[GGA-PBE] sinoite (Si2N2O), neutral v_N, relative to the pure elements, supercell of 30 atoms (remark: doubtful: it includes the strain energy of another functional's geometry): ΔEf = 5.40 eV
[r²SCAN] Heusler ScAu2In, (110) slab, thickness t = 7.1 Å: workfunction = 4.20 eV
[r²SCAN] Al1 In2 N6 Sc3 [P2/m]: theoretical energy band gap = 1.39 eV
[PBE+D3(BJ)] tetradymite-type Sb2SeTe2 [R-3m], sheet, 3 layers: valence band maximum below the vacuum level = 4.64 eV